DFT results

Compound  Theory  Remark  Calculated gap without tail states [eV]
Ga$_{15}$Ge$_{40}$Si$_{5}$S$_{40}$ glass (at.%)  r²SCAN+D3  a learned potential made the glass  1.48